Simulation summary

Q: What does r²SCAN+rVV10 give for Ba2La2Se5 (Cmce)?
A: The zz component of the Ba electric-field-gradient tensor in its principal axis system is -9.29 ×10²¹ V/m², the EFG asymmetry parameter η at the Ba site is 0.96, the unsigned quadrupole coupling constant (QCC) of Ba is 53.0 MHz, the position of the highest-frequency peak in the barium NQR spectrum is 30.3 MHz, the zz component of the La electric-field-gradient tensor in its principal axis system is 1.57 ×10²¹ V/m² and the EFG asymmetry parameter η at the La site is 0.50.